## MoO<sub>2</sub>Br<sub>2</sub> adsorbed on Si-terminated tetragonal MoSi<sub>2</sub>(112) precovered with 4.0 N(CH<sub>3</sub>)<sub>2</sub> per nm², slab cell with a surface area of 1.24 nm²
rev-vdW-DF2 results
remark: the surface itself rearranges
shortest Mo–Si bond length between adsorbate and surface: 2.54 angstrom
nearest-neighbour distance from adsorbate Mo to surface Mo: 3.05 angstrom
shortest Br–Si bond length between adsorbate and surface: 2.38 angstrom
shortest O–Si bond length between adsorbate and surface: 1.74 angstrom
shortest O–Mo bond length between adsorbate and surface: 2.08 angstrom
maximum Mo–Br bond distance in the adsorbate: 2.75 angstrom